* SrCoCdGa2 (space group P4/mmm): DFT (r2SCAN) atomic volume 21.2 A^3/atom
* Nb4W2Ta3 (space group P-3m1, no. 164): DFT (PBEsol) formation enthalpy -0.02 eV atom⁻¹
* C18H12N2Se2 (space group P-1, no. 2): r²SCAN+D3(BJ) (remark: doubtful: it relaxed to a cell whose proportions differ from the given one's by over 8%) bulk elastic modulus 13 GPa
* CdHgZn4S6 (space group P3m1): MACE-MPA-0+D3(BJ) (machine-learned potential) VRH shear modulus G 20.80 GPa, Young's modulus (Voigt–Reuss–Hill average) 56.65 GPa, C11 97.26 GPa, C12 55.11 GPa, C13 45.47 GPa, C33 131.7 GPa
* RbNaZn3O4 (space group Cm, no. 8): hybrid DFT (HSE06) computed E_g 2.90 eV
* FeCo4Pt (space group P6/mmm), +3% shear strain between [0001] and [11-20]: r²SCAN+rVV10 net spin moment 1.79 Bohr magnetons per atom
* Cs4AuH3 (space group Fmmm, no. 69), ordered Fmmm structure: TPSSh computed E_g 2.65 eV
* FeCo2Ni2 (space group R3m, no. 160): MEAM (force field) bulk elastic modulus 209 GPa
* Ti2CoPt2Si4 (space group P-3m1): WC (remark: doubtful: it includes the strain energy of another functional's geometry) formation enthalpy -0.68 eV atom⁻¹
* Ti2NiZn5 (space group I4/mmm, no. 139): r²SCAN-L DOS near E_F (about ±0.2 eV) 0.693 states/eV per atom
* Ta7Ge (space group Pm-3, no. 200): hybrid DFT (HSE06) bulk elastic modulus 201 GPa
* AgNi2IO6 (space group R3), -1% biaxial strain in the (0001) plane: PBEsol+DMFT (remark: not the ground state) max. long-lived d moment (PM state) 1.906 μ_B, largest instantaneous d-electron local moment 1.935 μ_B